Computed values

Compound, Space group, System, Theory, Remark, Result
tetragonal AgCuIn2Te4, I-4, under 4 GPa pressure, DFT-HSE06, without LO-TO splitting, top zone-centre optical mode 194 1/cm
rhombohedral AgCu5, R32, -, DFT-r2SCAN, -, V/N 12.5 Å³ per atom